Q: What does DFT-r2SCAN give for a hexagonal As<sub>2</sub>I<sub>12</sub>Mg<sub>3</sub>(10-12) slab in P622 (remark: may be polar)?
A: The specific surface energy is 0.06 J m-2.

Task: estimate the DFT-r2SCAN result for a cubic BaO<sub>3</sub>Ti(211) slab (remark: may be polar).
Answer: specific surface energy 2.18 J m-2

Q: What does DFT-r2SCAN give for the (2-1-12) surface of Ti10Ta5C12 in P31m?
A: The specific surface energy is 2.55 J m-2.

Q: What does DFT-r2SCAN give for a rhombohedral CsO<sub>6</sub>SbSc<sub>2</sub>(0001) slab in R-3 (remark: may be polar)?
A: The specific surface energy is 0.80 J m-2.

Task: estimate the r2SCAN+rVV10 result for a monoclinic InK<sub>5</sub>Se<sub>4</sub>(20-1) slab in P2<sub>1</sub>/c.
Answer: specific surface energy 0.33 J m-2

Task: estimate the r2SCAN+rVV10 result for an orthorhombic Co<sub>2</sub>SnTeZr<sub>2</sub>(010) slab in Pmc2<sub>1</sub>.
Answer: specific surface energy 1.52 J m-2

Q: What does DFT-r2SCAN give for a tetragonal CaLaPt(110) slab in P4/mmm?
A: The specific surface energy is 0.63 J m-2.

Q: What does DFT-PBEsol give for a monoclinic LiN<sub>6</sub>TaZr<sub>3</sub>(111) slab in C2?
A: The specific surface energy is 1.43 J m-2.

Q: What does r2SCAN+rVV10 give for a tetragonal Br<sub>5</sub>Pb<sub>2</sub>Tl(103) slab in I4/mcm?
A: The specific surface energy is 0.27 J m-2.

Task: estimate the DFT-r2SCAN result for a monoclinic GeHfNbO<sub>16</sub>SmZr<sub>4</sub>(21-1) slab in P2.
Answer: specific surface energy 0.81 J m-2

Q: What does DFT-r2SCAN give for a wurtzite-derived BeN<sub>2</sub>Si(110) slab?
A: The specific surface energy is 2.44 J m-2.

Q: What does DFT-r2SCAN give for a tetragonal Mo<sub>4</sub>ReSi<sub>3</sub>(001) slab in I4/mcm?
A: The specific surface energy is 2.38 J m-2.

Task: estimate the r2SCAN+rVV10 result for a monoclinic Ag<sub>2</sub>Cd<sub>3</sub>I<sub>18</sub>Mg<sub>5</sub>(20-1) slab in C2 (remark: perhaps lowered by a distortion).
Answer: specific surface energy 0.19 J m-2

Q: What does DFT-r2SCAN give for the (100) surface of MgAgAs in F-43m?
A: The specific surface energy is 0.57 J m-2.

Q: What does DFT-r2SCAN give for a cubic BeCoLiSi(111) slab in F-43m (spin polarisation off)?
A: The specific surface energy is 1.17 J m-2.

Q: What does r2SCAN+rVV10 give for the (111) surface of Ga4Ti4Ta3NbO24 in Pm?
A: The specific surface energy is 1.44 J m-2.